Simulation summary

Calculations on GeTe<sub>3</sub>S [Cm] with rev-vdW-DF2 yield a cell parameter a of 12.68 angstrom, a b-axis lattice constant of 4.017 angstrom, a unit cell dimension c of 12.31 angstrom, a calculated density of 5.568 g/cm^3, a mean nearest-neighbour distance of 2.728 angstrom and a cell angle beta (conventional cell) of 112.0 deg.

With HSE06@PBE, we obtain for NaBaSrO<sub>6</sub>Cl [F-43m] a calculated E<sub>gap</sub> of 2.97 eV.

Calculations on the (11-20) MgZnTe<sub>2</sub> surface [P3m1] (11.2 Å film) with PBE yield an IP of 5.51 eV.

Calculations on substitutional Sb in trigonal tellurium (11.1% Sb) with PBE+D3(BJ) yield a cell parameter a of 4.233 angstrom, a unit cell dimension c of 5.844 angstrom and a ΔV<sub>atom</sub>/V<sub>atom</sub> of -2.872 %.

Calculations on β-moly disilicide [P6<sub>2</sub>22] with PBEsol (remark: doubtful: the gap is so narrow that the bands may be crossed or inverted) yield a calculated minimum direct band gap of 0.534 eV.

With r2SCAN, we obtain for Cr substituting for Sn in Ba2RuSnO6 [P4/mmm] (1 in 4) (remark: doubtful) a net spin magnetization integrated over the cell of 11.23 μ_B.

Calculations on Pb<sub>2</sub>CdAs<sub>2</sub> [Cmc2<sub>1</sub>] with PBE yield a cell parameter a of 4.442 angstrom, a b-axis lattice constant of 16.52 angstrom, a unit cell dimension c of 7.789 angstrom, a calculated density of 7.863 g/cm^3, a mean nearest-neighbour distance of 2.853 angstrom and a shortest interatomic distance d<sub>min</sub> of 2.752 angstrom.

Calculations on ZrTi<sub>3</sub>B<sub>8</sub> [P6/mmm] with r2SCAN yield an enthalpy of formation of -1.07 eV per atom.